- trigonal CdBiAs (P3m1, No. 156): r2SCAN meta-GGA density of states within about 0.4 eV of the Fermi level 0.381 states/eV per atom, highest zone-centre vibration of the computed cell 151.2 cm⁻¹
- monoclinic Ag4Au2In (Cm, No. 8): vdW-DF2 density of states within about 0.4 eV of the Fermi level 0.304 states/eV per atom
- orthorhombic Mg3La3Sc3CdIn2 (Imm2, No. 44): SG4 density of states within about 0.4 eV of the Fermi level 0.881 states/eV per atom, energy of mixing from MgLaScIn and MgLaScCd in the F-43m structure -1.593 meV/atom
- tetragonal Au4Si (I-42m, No. 121): r2SCAN+D3(BJ) density of states within about 0.4 eV of the Fermi level 0.128 states/eV per atom
- monoclinic In2Ga3Ge (Pm, No. 6): TM density of states within about 0.4 eV of the Fermi level 0.407 states/eV per atom
- rhombohedral CrIr3 (R-3m, No. 166): PBEsol+SOC density of states within about 0.4 eV of the Fermi level 0.797 states/eV per atom, largest spin moment on one atom 1.661 μB, largest orbital moment on one atom, in size 0.046 μB
- monoclinic Sc6Sb2PS3 (C2/m, No. 12), fixed Sc6As2PS3 cell: r2SCAN meta-GGA density of states within about 0.4 eV of the Fermi level 0.379 states/eV per atom
- trigonal ZrNb2ReS8 (P3m1, No. 156), under biaxial strain of -1.6% in the (0001) plane: rVV10 (remark: doubtful: the cells may be in different spin or electronic states, so their differences needn't come from the stated change) density of states within about 0.4 eV of the Fermi level 0.621 states/eV per atom, spin polarisation near the Fermi level 2.56 %, largest spin moment on one atom 0.207 μB
- PtAuCuIn (F222): AM05 density of states within about 0.4 eV of the Fermi level 0.311 states/eV per atom
- rhombohedral B6C (R-3m, No. 166): SCAN+rVV10 density of states within about 0.4 eV of the Fermi level 0.145 states/eV per atom
- monoclinic HfZrCrN3 (C2, No. 5): r2SCAN meta-GGA density of states within about 0.4 eV of the Fermi level 0.281 states/eV per atom, spin polarisation near the Fermi level 5.04 %, highest zone-centre vibration of the computed cell 643.5 cm⁻¹, largest spin moment on one atom 2.700 μB
- tetragonal ordered PdNi2Zn0.5Cd2.5 (I4/mmm, No. 139), at 6 gigapascals: r2SCAN-L density of states within about 0.4 eV of the Fermi level 0.407 states/eV per atom
- orthorhombic Zr6Ta3Ir2Rh (Cmmm, No. 65), under biaxial strain of +0.75% in the (100) plane: GGA-PBEsol density of states within about 0.4 eV of the Fermi level 0.898 states/eV per atom, energy relative to the unstrained cell 1.549 meV/atom, mean in-plane stress, positive in tension 1.745 GPa
- monoclinic SrTaP2O8 (C2/m, No. 12): r2SCAN meta-GGA density of states within about 0.4 eV of the Fermi level 0.316 states/eV per atom
- ZrMoCN (P-6): r2SCAN+SOC density of states within about 0.4 eV of the Fermi level 0.438 states/eV per atom
- tetragonal Mg4RhNi (I422, No. 97): GGA-PBEsol density of states within about 0.4 eV of the Fermi level 0.474 states/eV per atom, shear modulus (Hill average) 32.11 GPa, Young's modulus (Hill average) 83.21 GPa, elastic constant C11 98.30 GPa, elastic constant C12 67.84 GPa, elastic constant C13 39.21 GPa
- trigonal ZrTi5N6 (P-3m1, No. 164): rVV10 density of states within about 0.4 eV of the Fermi level 0.410 states/eV per atom
- monoclinic BaLaAu2Sn2 (C2/m, No. 12): optB86b-vdW density of states within about 0.4 eV of the Fermi level 0.431 states/eV per atom
- Ag2Au3Sn (P1): r2SCAN+SOC density of states within about 0.4 eV of the Fermi level 0.258 states/eV per atom, energy of mixing from Au5Sn and Ag5Sn in the R32 structure -46.86 meV/atom
- cubic Nb3Pd (Pm-3n, No. 223): DFT-LDA density of states within about 0.4 eV of the Fermi level 1.095 states/eV per atom, shear modulus (Hill average) 79.45 GPa, Young's modulus (Hill average) 212.3 GPa, elastic constant C11 389.0 GPa, elastic constant C12 129.2 GPa, elastic constant C44 56.52 GPa
- InTaSe4 (P2/c), +1% uniaxial strain along [100]: rev-vdW-DF2 density of states within about 0.4 eV of the Fermi level 0.216 states/eV per atom
- orthorhombic Al3BP3Sb (Pmm2, No. 25), fixed Al3BP3As cell: BEEF-vdW density of states within about 0.4 eV of the Fermi level 0.090 states/eV per atom
- trigonal TiNb2AlC2 (P3m1, No. 156): HSE06 hybrid DFT density of states within about 0.4 eV of the Fermi level 0.282 states/eV per atom
- TaMoRu2Au2 (Amm2): N12 density of states within about 0.4 eV of the Fermi level 0.692 states/eV per atom